Calculated properties

Compound; Symmetry; Case; Theory; Remark; Result
monoclinic HfO2; P21/c; Mg on Hf's site next to a vacancy of O, on the O site with 3 Hf neighbours at a mean 2.08 Å, net spin 1 μB at charge -1 and 0 μB at charge -2, in a metastable form at charge -2; r2SCAN meta-GGA; "the host also self-traps holes; such values missed their lab check"; emission FWHM at 0 K for hole capture in charge state -2 0.49 eV
wurtzite AlN; P63mc; O on N's site next to Ti on Al's site, charge -1, spin 3/2, about C1 symmetry, nucleus: Al with 3 N at 1.90 to 1.95 Å and 1 O at 1.91 Å, 2.85 Å from the atom with the most spin; HSE06 hybrid DFT; the isotropic part lacks core polarization; "smallest-magnitude principal component of A(²⁷Al) 37.0 MHz; aluminum-27 A-tensor principal value ranked second by magnitude 37.2 MHz; largest-magnitude principal component of A(²⁷Al) 54.1 MHz"